DFT results

| Compound | Symmetry | Theory | Energy of formation [eV per atom] |
|---|---|---|---|
| Ga10Ge2O19 | No. 36 | HSE06 | -1.87 |
| In2SnO5 | No. 36 | HSE06 | -1.61 |
| La7Ga16RuO36 | P1 | r²SCAN | -2.48 |
| TmPdGa | Pnma | r²SCAN | -0.96 |
| SrRuSi2 | No. 11 | r²SCAN+rVV10 | -0.63 |
| ThNiSn | F-43m | r²SCAN | -0.73 |
| Ba4SrSn5O15 | No. 123 | r²SCAN | -2.46 |
| Tl2SiS3 | No. 2 | optB86b-vdW | -0.62 |
| Nb8Os | No. 139 | r²SCAN | -0.14 |
| perovskite HoScO3 | - | r²SCAN+rVV10 | -3.96 |
| La23HgAl72 | No. 187 | PBEsol | -0.40 |
| RbBS2 | No. 167 | r²SCAN | -1.03 |